PBEsol predicts that a sheet of In2Sb2Te5Se has an energy of mixing from InSbSe3 and InSbTe3 as such sheets of 5.977 meV/atom. PBE gives the (100) surface of ordered In0.6Ga0.4As (I-4m2) (8.5 Å film) an electron affinity of 4.06 eV.